Calculated properties

| Formula | Space group | System | Functional | Remark | Result |
|---|---|---|---|---|---|
| Ag2HgSiSe4 | I-42m | hole transport | r²SCAN + SOC | The undoped crystal's own electrons and holes change the coefficient by 10 μV/K or more up to 10¹⁹ per cm³ at 600 K and up to 10²⁰ at 900 K, and the second set's often at heavier doping and lower temperature too. Those values, of which some even have their sign reversed, hang on the gap, and on giving electrons and holes the same relaxation time. r2SCAN usually makes a gap too narrow. HSE06 gives these bands a gap of 0.94 eV | Seebeck coefficient S at room temperature and doping concentration 1e+18 cm⁻³ 583 μV K⁻¹; Seebeck coefficient S at room temperature and doping concentration 1e+19 cm⁻³ 386 μV K⁻¹; Seebeck coefficient S at room temperature and doping concentration 1e+20 cm⁻³ 193 μV K⁻¹; Seebeck coefficient S at room temperature and doping concentration 1e+21 cm⁻³ 64 μV K⁻¹ |
| CaHfN2 | R-3m | - | r2SCAN | - | effective LO phonon energy ħω_LO 70 meV |
| hexagonal lanthanum bromide | - | at T = 300 K | r²SCAN+rVV10 | - | κ_lat 1.7 W/(m·K); isotopically pure lattice thermal conductivity 1.8 W/(m·K); lattice thermal conductivity of a polycrystal with 100 nm grains 1.4 W/(m·K); thermal diffusivity of the lattice 1.3 mm²/s; isochoric heat capacity Cv 1.30 MJ/(m³ K); heat-capacity-weighted anharmonic phonon linewidth as a percentage of frequency 2.3 |
| Al4SnO7 | Pmn21 | at 600 K | r2SCAN | - | κ_lat 4.1 W/(m·K); isotopically pure lattice thermal conductivity 4.1 W/(m·K); lattice thermal conductivity of a polycrystal with 100 nm grains 3.0 W/(m·K); thermal diffusivity of the lattice 1.5 mm²/s; isochoric heat capacity Cv 2.71 MJ/(m³ K); heat-capacity-weighted anharmonic phonon linewidth as a percentage of frequency 2.4 |
| strontium zirconium selenide | Pnma | - | r²SCAN and r²SCAN+rVV10 | - | high-frequency relative permittivity 8.38; vibrational part of the static dielectric constant 18.0; real part of the refractive index 2.90; birefringence δ 0.361; below-bandgap Fresnel reflectance 0.237; electronic polarizability 21.9 Å³ per formula unit |
| CsCl-type ruthenium monosilicide | Pm-3m | - | HSE06 + SOC | - | undoped Seebeck coefficient at room temperature -9 μV K⁻¹; undoped Seebeck coefficient at 600 K -14 μV K⁻¹; undoped Seebeck coefficient at 900 K -14 μV K⁻¹ |
| perovskite bismuth indate | Pna2_1 | conduction-band electrons | HSE06 + SOC | - | Seebeck coefficient S at T = 600 K and doping concentration 1e+18 cm⁻³ -735 μV K⁻¹; Seebeck coefficient S at T = 600 K and doping concentration 1e+19 cm⁻³ -537 μV K⁻¹; Seebeck coefficient S at T = 600 K and doping concentration 1e+20 cm⁻³ -340 μV K⁻¹; Seebeck coefficient S at T = 600 K and doping concentration 1e+21 cm⁻³ -151 μV K⁻¹ |
| CaSc2HfO6 | R3 | - | r2SCAN | - | second-order elastic constant C11 302 GPa; second-order elastic constant C12 145 GPa; second-order elastic constant C13 99.0 GPa; second-order elastic constant C33 228 GPa; second-order elastic constant C44 75.9 GPa; second-order elastic constant C14 10.5 GPa |